Calculated properties

Within GGA-PBEsol, a slab model of the (101) surface of Mg2Pt4Pd2B (≈9-Å-thick layer, film plane {111} in the underlying cubic frame, outermost Mg exchanged for Hg) is found to have a work function of 5.24 eV.
The (110) surface of Fe4Co3Pd in I41/amd (8.1 Å film) was studied in GGA-PBEsol, where its work function equals 4.90 eV.